We ran PBE on tetragonal TaW6 (I4/mmm) (remark: without LO-TO splitting) and found that its top zone-centre optical mode is 207 cm^-1.
When cubic RbH (Fm-3m) (on the lattice of CsH) is calculated with PBEsol, the Hill-averaged shear modulus GH is 6.46 GPa, the VRH Young's modulus is 14.39 GPa, the C11 is 12.85 GPa, the C12 is 2.87 GPa and the C44 is 7.69 GPa.
When RhPt2Pd2Au3 (P2/m) (-3% biaxial strain in the (001) plane) is calculated with PBE, the longest Au bond length in the first coordination shell is 2.958 Å and the out-of-plane strain normal to (001) is 3.361 %.
When zincblende Si0.5Sn0.5 is calculated with PET-OMat-S (machine-learned potential), the compression modulus is 52 GPa.
When monoclinic Ag5CuSn2 (Pm) (+3% uniaxial strain along [100], other dimensions held) is calculated with SevenNet-0 (machine-learned potential), the strain energy is 4.241 meV per atom and the σ_uniaxial (tensile > 0) is 2.293 GPa.
We ran PBE+D3(BJ) on trigonal AlB3N2P2 (P3m1) and found that its formation enthalpy is -0.32 eV per atom.
When tetragonal WSiC2 (I-42d) is calculated with r2SCAN, the electronic density of states near the Fermi level (within about 0.2 eV) is 0.616 states/eV per atom.
When a two-dimensional crystal of ordered Mo0.25W0.75S2 is calculated with HSEsol, the theoretical lowest direct band-gap energy E_dir is 2.377 eV.